r2SCAN run on Fe4Ru8Ga3Ge in R-3m finished: nearest neighbours (Fe–Ru) = 2.54 Å, nearest neighbours (Ru–Ge) = 2.56 Å, nearest neighbours (Ru–Ga) = 2.58 Å
r2SCAN+U run on LaTiSi2O7 in C2 finished: nearest neighbours (Si–O) = 1.61 Å, nearest neighbours (Ti–O) = 1.97 Å, nearest neighbours (La–O) = 2.35 Å
r2SCAN+rVV10 run on In2SnSe3 in P21/m finished: nearest neighbours (In–Se) = 2.60 Å, nearest neighbours (Sn–Se) = 2.77 Å
r2SCAN run on Na2ZnAlF7 in Imma finished: nearest neighbours (Al–F) = 1.80 Å, nearest neighbours (Zn–F) = 1.99 Å, nearest neighbours (Na–F) = 2.21 Å
r2SCAN run on Co2PdZn8 in Immm finished: nearest neighbours (Co–Zn) = 2.48 Å, nearest neighbours (Zn–Zn) = 2.49 Å, nearest neighbours (Pd–Zn) = 2.57 Å
r2SCAN+rVV10 run on Na2LiSbCl6 in R3 finished: nearest neighbours (Li–Cl) = 2.50 Å, nearest neighbours (Sb–Cl) = 2.64 Å, nearest neighbours (Na–Cl) = 2.72 Å
r2SCAN+rVV10 run on BaPtBr5 in C2/c finished: nearest neighbours (Pt–Br) = 2.46 Å, nearest neighbours (Ba–Br) = 3.26 Å
r2SCAN run on SrNiN in Pnma finished: nearest neighbours (Ni–N) = 1.76 Å, nearest neighbours (Sr–N) = 2.62 Å
r2SCAN+U run on K3FeOs2O9 in P-3m1 finished: nearest neighbours (Os–O) = 1.87 Å, nearest neighbours (Fe–O) = 2.03 Å, nearest neighbours (K–O) = 2.74 Å
r2SCAN+rVV10 run on ZrIBr in P21/m finished: nearest neighbours (Zr–Br) = 2.74 Å, nearest neighbours (Zr–I) = 2.97 Å
r2SCAN+rVV10 run on Ba3Pd4Bi2As2 in P-3m1 finished: nearest neighbours (Pd–As) = 2.57 Å, nearest neighbours (Pd–Bi) = 2.66 Å, nearest neighbours (Ba–As) = 3.33 Å, nearest neighbours (Ba–Pd) = 3.35 Å
r2SCAN run on CaCu4As2 in P42/mnm finished: nearest neighbours (Cu–As) = 2.45 Å, nearest neighbours (Ca–As) = 2.97 Å
r2SCAN+rVV10 run on Pd2PtBi4 in C2/m finished: nearest neighbours (Pd–Bi) = 2.74 Å, nearest neighbours (Pt–Bi) = 2.80 Å
r2SCAN run on ScTiGe in I4/mmm finished: nearest neighbours (Ti–Ge) = 2.74 Å, nearest neighbours (Sc–Ge) = 2.84 Å
r2SCAN run on Fe(IO3)3 in P63 finished: nearest neighbours (I–O) = 1.79 Å, nearest neighbours (Fe–O) = 2.00 Å
r2SCAN+U run on LiWMoO3(PO4)2 in Cm finished: nearest neighbours (P–O) = 1.50 Å, nearest neighbours (Mo–O) = 1.68 Å, nearest neighbours (W–O) = 1.71 Å, nearest neighbours (Li–O) = 1.92 Å
r2SCAN+rVV10 run on C28H32N2Si2 in P-1 finished: nearest neighbours (N–H) = 1.01 Å, nearest neighbours (H–C) = 1.08 Å, nearest neighbours (C–C) = 1.22 Å, nearest neighbours (N–C) = 1.38 Å, nearest neighbours (Si–C) = 1.83 Å
r2SCAN+rVV10 run on Na3AmCl6 in R3 finished: nearest neighbours (Am–Cl) = 2.71 Å, nearest neighbours (Na–Cl) = 2.73 Å
r2SCAN run on Li3Tb2DyS6 in C2/m finished: nearest neighbours (Dy–S) = 2.73 Å, nearest neighbours (Li–S) = 2.73 Å, nearest neighbours (Tb–S) = 2.74 Å
r2SCAN run on CaPt2Zn5 in Immm finished: nearest neighbours (Pt–Zn) = 2.49 Å, nearest neighbours (Ca–Pt) = 3.09 Å
r2SCAN run on Zn5Al7 in Pmm2 finished: nearest neighbours (Zn–Al) = 2.75 Å, nearest neighbours (Al–Al) = 2.79 Å
r2SCAN run on MgRh4B4 in P42/nmc finished: nearest neighbours (B–B) = 1.84 Å, nearest neighbours (Rh–B) = 2.15 Å, nearest neighbours (Mg–Rh) = 2.80 Å
r2SCAN+rVV10 run on Na3UGe2Se6 in C2/m finished: nearest neighbours (U–Se) = 2.76 Å, nearest neighbours (Ge–Se) = 2.81 Å, nearest neighbours (Na–Se) = 2.98 Å
r2SCAN run on Tb3SbO7 in Cmcm finished: nearest neighbours (Sb–O) = 1.97 Å, nearest neighbours (Tb–O) = 2.21 Å